Crystal	Symmetry	Case	Theory	Remark	Electron effective mass [m_e]
GePtS3Se	Pm, No. 6	-	rev-vdW-DF2	-	0.76
CsKCa2P2	P4mm	-	r2SCAN	-	0.32
GaAl3Se6	Cm, No. 8	biaxially strained by +3% in the (001) plane	GLLB-SC	doubtful	0.35
Al5InP2As4	P3m1, No. 156	-	r2SCAN	-	0.35